t-Te, O on a lattice site by DD-RSH-CAM => nearest-neighbour O–Te distance, charge state 0 2.00 Å, distance of the O atom from the lattice site, charge 0 1.04 Å, nearest-neighbour O–Te distance, charge state -2 1.89 Å, distance of the O atom from the lattice site, charge -2 1.21 Å